crystal & space group & system & functional & remark & result \\
\hline
an adlayer of NO on Ni-terminated δ-Ni2Si(100) (axes b < a < c) & - & 1.05 nm² cell & rev-vdW-DF2 & the surface itself rearranges; at best metastable in rev-vdW-DF2 & WF at 15.3 per nm² 5.62 eV; average Bader charge per adsorbate at a coverage of 15.3 nm⁻² -0.50 e \\
AlI3 on hydroxylated α-cristobalite SiO2(101) with 4.9 Q3 silanols per nm² & - & molecular adsorbate, areal density 0.61 nm⁻² & rev-vdW-DF2//r2SCAN+rVV10 & the same calculation in r2SCAN+rVV10 missed its lab check; counts from the monomer, though the vapour can be largely dimers & adsorption energy (negative if bound) -1.49 eV \\
Si-I & - & (V_Si + H_i) complex, charge 0, spin 1/2, about Cs symmetry, nucleus: Si with 4 Si at 2.35 to 2.36 Å, 3.81 Å from the atom with the most spin, mean of 2 alike & r2SCAN on HSE06 geometries & - & integrated spin magnetization in the atom's Voronoi volume 0.038 electrons \\
zinc-blende GaP & F-43m & Ti_i, at the chemical-potential limit giving the lowest formation energy, Δμ(Ti) = -1.6 eV (elemental reference) & r2SCAN with HSE06 band edges & a lower state may be missing; the defect may not keep this charge in a larger cell; an unsure finite-size correction; not checked against measurements & defect formation energy ΔHD,q (q = +4, EF = EV) 1.74 eV \\
Mo(110) (clean surface) & - & surface Mo atom (bonded to 10 Mo, and to Al of the adsorbate; level with the adsorbate-free surface's top heavy atom; one of 2 alike) beside the adsorbed product of the step AlMe2* → AlMe* + Me* (earlier: AlMe3 monomer dissociates at its bond to Me), surface coverage 0.89 nm⁻² & r2SCAN+rVV10 & the product may have lower forms & smallest bond length d(Mo–Mo) 2.62 angstrom; Mo-Mo bond length (max) 3.25 angstrom; molybdenum–aluminum bond distance to the adsorbate 2.57 angstrom \\
CH2NHC* dissociation to CHNHC* + H* at the (111) surface of nickel & - & - & rev-vdW-DF2 & not checked against measurements & ΔrE for separately adsorbed species 0.11 eV \\
a free-standing (101) film of 2 cation layers cut from tetragonal (P42/nmc) ZrO2 & - & indexed on a 3.6 × 3.6 × 5.2 Å cell, with 4 × (O replaced by 2 F) on each face per 45 Å² cell & HSE06 on r2SCAN+rVV10 geometries & not checked against measurements & energy of the parent bulk crystal relative to the bulk monoclinic (P21/c) phase 95.3 meV per cation \\
a single Co adatom on bare GaAs(110) & - & - & PBEsol & the same calculation in r2SCAN+rVV10 missed its lab check on metal adatoms; it lies within the top layers, so is no ordinary adatom & ΔE_ads from the free atom (negative = exothermic) -4.026 eV \\
InGaZnO4 with an amorphous structure & - & In atom (bonded to 5 O; 2.57 Å from the defect) at interstitial H (charge +1; as a hydroxyl; nearest metals In at 2.6 Å, Ga at 2.7 Å, Zn at 2.7 Å, Zn at 2.8 Å and Ga at 3.0 Å) & LAK on r2SCAN geometries & such values missed their lab check, which had only other elements; a learned potential made the glass & ¹¹⁵In quadrupolar coupling constant C_Q -234 MHz \\
the reaction NH2NH* → NH2* + NH* on Ru(10-15) & - & - & r2SCAN+rVV10//rev-vdW-DF2 & the same calculation in rev-vdW-DF2 missed its lab check & intrinsic activation energy of the surface step, from the adsorbed reactant 0.71 eV \\
Hf(OiPr)4 adsorbed on β-Si3N4(0001) with 6.0 F and 6.0 NH per nm² & - & molecular adsorbate, areal density 0.67 nm⁻² & r2SCAN+rVV10 & - & d_min(Hf_ads-F_surf) 2.36 angstrom; shortest N-H···O hydrogen bond length, from surface H to acceptor O 2.15 angstrom; largest Hf-O bond length change, adsorbed minus free molecule 0.046 angstrom; largest C-O bond length change, adsorbed minus free molecule 0.016 angstrom \\
zinc-blende AlAs & - & (O_As + Si_Al) complex, charge +1, C3v symmetry, atom: the defect's O, with 3 Al as neighbours & r2SCAN & - & largest wavenumber from the one-atom partial Hessian (rest of the lattice frozen) 433 cm-1; single-atom vibrational frequency along the axis of intermediate stiffness with all other atoms frozen 432 cm-1; lowest principal Einstein frequency of the atom with the rest of the lattice held fixed 310 cm-1 \\
isolated neutral Be–Rh diatomic system & - & lowest-energy spin-unrestricted solution found & scalar-relativistic r2SCAN & - & ⟨S²⟩ at 0.4 Å 0.75; ⟨S²⟩ at 0.45 Å 0.75; ⟨S²⟩ at 0.5 Å 0.75; ⟨S²⟩ at 0.6 Å 0.75; ⟨S²⟩ at 0.7 Å 0.75; ⟨S²⟩ at 0.8 Å 0.75 \\
monoclinic HfO2(001) film on an amorphous SiO2 substrate & - & Si atom (bonded to 3 O at 1.68 to 1.70 Å and 1 Hf at 2.75 Å; 1.8 Å from the defect's centre; 0.7 Å into the amorphous SiO2 from the interface) at an O vacancy (charge -1; spin moment 1 μB; 0.5 Å into the monoclinic HfO2 from the interface) in a stack & PBEsol ΔSCF on HSE06 geometries & atoms' shifts narrowly missed their lab check; one small model of the interface; the frozen core made Si's shifts 12% too large in test molecules & initial-state contribution to the Si 2p core-level shift relative to the mean line position inside defect-free amorphous SiO2 -1.40 eV; Si 2p binding energy shift arising from final-state effects, relative to the average line inside the amorphous SiO2 in the absence of the defect -1.09 eV \\
AlIr & Pm-3m & V_Al–N complex, N neighboring 3 Al and 2 Ir, vacancy creation included, reference states: N2(g) for added N, elemental aluminum for removed Al & RPBE on rescaled r2SCAN geometries & not checked against measurements; the real crystal is probably full of vacancies, unlike this ideal one & E_sol (no ZPE) 4.51 eV; E_sol incl. r2SCAN ZPE 4.56 eV \\
Pt–OAc bond cleavage in gas-phase Pt(OAc) & - & - & CCSD(T)//ωB97X-D3(BJ) & not checked against measurements; a ground state's spin is unsure & ΔE_diss(0 K) 3.06 eV \\